Calculated properties

At the HSE06 level, BaCaTe4 (barium calcium telluride) [P4/nbm, no. 125] shows a calculated band gap of 0.87 eV. According to r2SCAN, the (121) surface of Ba-In compound BaIn2 [Imma, no. 74] has a surface energy of 0.61 J/m2. According to r2SCAN, FNb2O6Sb [Imma, no. 74] has a volume of 14.1 Å³/atom. At the HSE06 level, Cu2GeMgTe4 [I-42m, no. 121] shows a calculated least direct gap of 0.92 eV. According to r²SCAN with the coupling to phonons, ZrMoN (zirconium molybdenum nitride) [P4/nmm, no. 129] has a Sommerfeld coefficient γ in r2SCAN of 4.38 mJ/(mol K²). At the r²SCAN+rVV10 level, ClOTl3(30-31) [P6_3/mmc, no. 194] shows a surface energy of 0.30 J/m2. According to the RPA on the rivals' mixture (on r²SCAN's orbitals), RbB6 [Pm-3m] has an energy above the rivals' mixture by the RPA of 8 meV per atom. At the r2SCAN level, ullmannite-type PdSSb [P2_13, no. 198] shows a calculated band gap of 0.00 eV. According to r2SCAN, Hf2Co17 [R-3m] has a formation energy of -0.07 eV/atom. According to r²SCAN+U, GaV2O5 (gallium vanadium oxide) [P-1, no. 2] has a shear modulus of 91 GPa and a Young's modulus of 239 GPa. According to r2SCAN, the (001) surface of NaCr2S4 (sodium chromium sulfide) [P2/m, no. 10] has a surface energy of 0.32 J/m2. According to r2SCAN, the Mg-Au-In compound MgAu2In2 [P-3m1, no. 164] has a magnetic moment of 0.00 μB/atom. At the r2SCAN level, the (010) surface of Sc6Au5Cd [Cmmm] shows a work function of 3.67 eV. At the r²SCAN+rVV10 level, Ac2MnO5 (actinium manganese oxide) [Pnma, no. 62] shows a shear modulus of 77 GPa and a Young's modulus of 194 GPa. At the r2SCAN level, rhombohedral NiS shows a formation energy of -0.45 eV/atom. When it is measured, the formation enthalpy is -84.9 kJ/mol (millerite, 298 K). At the HSE06 level, trigonal Na4O12Ti5 shows a calculated band gap of 4.21 eV.